Simulation summary

With transition-state theory on r2SCAN+rVV10, we obtain for (cyclopentadienyl)tris(dimethylamido)hafnium adsorbed on a full inhibitor layer of 1-octanethiol (bound by OctSH → C8H17S* + ½ H2; 6.1 per nm²), less one molecule per cell, on bare (111) face of copper (1.48 nm² cell, gas at 10 Pa) (remark: not checked against measurements; with estimated vibrations) a log10 of the equilibrium fractional coverage by the intact molecule at 250 °C, ignoring reactions of -10.6.
With r2SCAN, we obtain for molybdenum (space group Im-3m) (under a constant hydrostatic tension of 2 GPa, in tension along [111], other stresses relaxed, stress and strain counted from the hydrostatic state) a strain perpendicular to both the pulling direction and [1-10] at 15% axial extension of -4.3 %, a strain perpendicular to both the pulling direction and [1-10] at 17.5% axial extension of -4.8 % and a strain perpendicular to both the pulling direction and [1-10] at 20% axial extension of -5.4 %.
Calculations on the reaction HI* + Cl* → HCl* + I* on Ru(0001) with RPBE//rev-vdW-DF2 (remark: not checked against measurements) yield a ΔE of reaction with adsorbates at infinite separation of -0.45 eV.
With r2SCAN+rVV10, we obtain for the removal of one surface atom as GeH2(g) on initially bare Ge(100), with buckled dimers (p(2×2)), after adsorbing 4.7 H per nm² (1.28 nm² cell) (remark: not checked against measurements; an upper bound) an energy required for removal at the least strongly held site found, any ligands being taken from the surface of 5.02 eV.
With PBE0-D3(BJ) on r2SCAN+rVV10 geometries, we obtain for the reaction Si-O + NH3 → Si-NH2 + H-O of one molecule with one Si-O bond in vitreous Al<sub>2</sub>SiO<sub>5</sub> (at one 1.61 Å bond picked as typical, with the attacked Si bonded to 4 O, and the leaving O to 1 Si and 1 Al at an angle of 150° to the bond) (remark: a learned potential made the glass; the attacked bond doesn't fully break) a computed band gap E<sub>g</sub> of the simulation cell (Γ point, product) of 6.42 eV.
Calculations on the NO + O⁺ + 2e⁻ channel in the electron ionization of gas-phase NO<sub>2</sub> with ωB97M-V//ωB97X-D3(BJ) (remark: not checked against measurements; unsure, as CCSD(T) disagrees) yield a thermodynamic energy threshold E<sub>thr</sub> at 0 K of 16.89 eV.
With HSE06, we obtain for substitutional N at the O site in a-InGaZnO with In:Ga:Zn = 3:2:1 (at an O site originally bonded to Ga at 1.97 Å, In at 2.12 Å, In at 2.19 Å, In at 2.22 Å, Fermi level at the conduction band minimum, against ½N2 and ½O2) (remark: a learned potential made the glass; not checked against measurements, and a related check on crystals missed; one site in one model) a formation energy of the defect in the +1 charge state of 5.80 eV and a formation energy of the defect in the -1 charge state of 4.13 eV.
Calculations on a-In-Ga-Zn-O (In:Ga:Zn = 2:1:1) containing an O_i defect (mean over sites, Fermi level at the conduction band minimum, against ½O2) with HISS (remark: a learned potential made the glass; not checked against measurements, and a related check on crystals missed) yield a formation energy of the defect in the 0 charge state of 0.85 eV and a formation energy of the defect in the -2 charge state of -1.77 eV.
With DD-PBE0 + transition-state theory with r2SCAN prefactors, we obtain for an O vacancy in amorphous InGaZnO4 (cooled at 3 K/ps) (168-atom sample no. 4) (remark: a learned potential made the glass; not checked against measurements) a log10 of the effective defect diffusivity in cm²/s at 300 °C, Fermi level at the conduction band minimum, including trapping at charge 0 of -19.1.
With LDA, we obtain for polar orthorhombic (Pca21) HfO2 with uncompensated vacancies on 6.25% of the O sites (stress-free, Hf32O60 cell) (remark: not checked against measurements) a bulk modulus (Voigt–Reuss–Hill average) of 207 GPa and an isotropic aggregate shear modulus, (G<sub>V</sub> + G<sub>R</sub>)/2 of 113 GPa.
With HSE06-D3(BJ)//r2SCAN+rVV10, we obtain for the etch step (*O)3Si(CH3) + HF(g) + HF(g) → (*O)3SiF + CH4(g) + HF(g) (HF replacing CH3, with a second HF as the proton's relay) on a-SiO<sub>2</sub> with Si-CH<sub>3</sub> species at an areal density of 4.1 nm⁻² (at the Si that starts bonded to O at 1.61, O at 1.64, O at 1.66 and C at 1.84 Å, whose 1.84 Å bond breaks, 1.45 nm² cell) (remark: may include the release of crowding strain; one patch of a glass that a learned potential made; one site of one small amorphous model) a computed thin-slab band gap including surface states after the reaction step and removal of any gaseous product of 6.85 eV, a slab HOMO energy vs. vacuum after reaction, with any gas-phase product removed of -8.07 eV and an E<sub>LUMO</sub> of the reacted slab (E<sub>vac</sub> = 0, any gas product removed) of -1.22 eV.
With ωB97M-V//ωB97X-D3(BJ), we obtain for gaseous WCl2(NH2)⁺ (triplet, cation of: amidodichlorotungsten) (remark: the singlet is spin-contaminated, so the true gap may differ much; a ground state's spin is unsure) a ΔE(triplet → singlet) excluding zero-point energy of 0.05 eV.